Simulation summary

With LAK, we obtain for NiAg (P63/mmc) (remark: doubtful) a magnetic moment per atom of 0.29 Bohr magnetons per atom.

Calculations on Li2Co2Ta2O9 (P-3c1) with r2SCAN yield a calculated band gap on the k-point mesh, which may exceed the true gap (0 if below 0.1 eV) of 1.78 eV.